## LaPtGe₂Sn (space group I4mm)
rev-vdW-DF2 results
lowest optical phonon at the zone centre (negative if imaginary): 47.88 cm⁻¹

## GeSiC (space group P3m1), pressure: 6 GPa
PBEsol+SOC results
density of states within about 0.2 eV of the Fermi level: 0.193 states/eV per atom

## ZnGeO₃ (space group R3̄c)
DFT (PBEsol) results
remark: without LO-TO splitting
highest zone-center phonon: 754 cm⁻¹

## In₃Sn₂PbSb₃ (space group R3)
DFT-LDA results
remark: doubtful: it includes the strain energy of another functional's geometry
energy of mixing from InSnSb and InPbSb in the P3m1 structure: 1.375 meV/atom

## Sr₆Cu₂AuBi₃ (space group Immm), with the lattice vectors of Ca₆Cu₂AuBi₃
DFT (PBEsol) results
lowest optical phonon at the zone centre (negative if imaginary): 30.03 cm⁻¹

## KSrRhH₆ (space group F4̄3m)
DFT (PBEsol) results
lowest optical phonon at the zone centre (negative if imaginary): 119.8 cm⁻¹
mean electronic relative permittivity: 3.735
long-wavelength refractive index (mean over directions): 1.933
birefringence (extraordinary less ordinary index): 0.000

## AuGa₅Te₈ (space group P4̄2m)
PBEsol+D3(BJ) results
calculated band gap: 0.16 eV

## CsHO (space group Cmc2₁)
DFT (PBEsol) results
remark: doubtful: two programs disagree under PBEsol; without LO-TO splitting
highest zone-center phonon: 3314 cm⁻¹

## ringwoodite (Mg₂SiO₄), -3.6% biaxial strain in (001), no Poisson relaxation
HSE06+BSE results
refractive index at 589 nm with excitons: 1.748
experimental value: unstrained Mg2SiO4 (olivine): refractive index = 1.651 (at 589 nm, mean index)

## AlBNP (space group Pmm2), +2.4% uniaxial strain along [001]
DFT-LDA results
volume: 10.9 Å³ per atom

## CsIn₂ (space group Imma)
DFT (r2SCAN) results
formation energy: -0.21 eV per atom

## ZrAgIn (space group F4̄3m)
HSEsol results
lowest optical phonon at the zone centre (negative if imaginary): 159.4 cm⁻¹